Simulation summary

formula & method & remark & thermochemical onset at 0 K [eV] \\
\hline
electron-attachment-induced CO loss from gas-phase RuI(CO) giving RuI⁻ & ωB97M-V//ωB97X-D3(BJ) & not checked against measurements; a ground state's spin is unsure & 0.11 \\
the gas-phase ion-pair formation e⁻ + W(CO)3(N2) → W(CO)3⁻ + N2⁺ + e⁻ & r2SCAN-D4//ωB97X-D3(BJ) & not checked against measurements & 14.91 \\
electron-induced fragmentation of a free As(SiH$_3$) molecule into a singly charged arsenic cation, neutral SiH$_3$ and 2 outgoing electrons & PBE0-D3(BJ)//ωB97X-D3(BJ) & not checked against measurements; an atom's spin-orbit lowering may be too small & 12.29 \\
the gas-phase dissociative electron attachment e⁻ + GaFBr → GaBr + F⁻ & r2SCAN-D4//ωB97X-D3(BJ) & not checked against measurements & 0.05 \\